{"formula": "OH-terminated amorphous SiO2 (4.1 OH nm⁻²)", "case": "1-hexyne adsorbed, surface cell area 1.45 nm²", "xc": "transition-state theory on r2SCAN+rVV10", "remark": "not checked against measurements; one patch of a glass that a learned potential made; the slab has a lower form", "Arrhenius activation energy of molecular desorption at 250 °C [eV]": 0.84, "log10 of the desorption prefactor of the molecularly adsorbed species in s⁻¹ at 250 °C": 17.2, "log10 of the first-order rate constant for molecular desorption in s⁻¹ at 150 °C": 7.2, "log10 of the first-order rate constant for molecular desorption in s⁻¹ at 250 °C": 9.1, "log10 of the first-order rate constant for molecular desorption in s⁻¹ at 350 °C": 10.4, "log10 of the first-order rate constant for molecular desorption in s⁻¹ at 450 °C": 11.3}
{"formula": "amorphous Si3N4 with 4.3 NH2 and 4.3 NH per nm²", "case": "tetrakis(tert-butoxo)hafnium adsorbed on a full inhibitor layer of acetylacetone (enol) (bound by Hacac + NH2* → C5H7O2* + NH3; 3.4 per nm²), less one molecule per cell,, 1.16 nm² cell", "xc": "transition-state theory on ωB97M-V//r2SCAN+rVV10", "remark": "not checked against measurements; crowded by its periodic images; one patch of a glass that a learned potential made; the slab has a lower form; with estimated vibrations", "Arrhenius activation energy of molecular desorption at 250 °C [eV]": 1.55, "log10 of the first-order rate constant for molecular desorption in s⁻¹ at 150 °C": 5.5, "log10 of the first-order rate constant for molecular desorption in s⁻¹ at 250 °C": 9.0, "log10 of the first-order rate constant for molecular desorption in s⁻¹ at 350 °C": 11.4}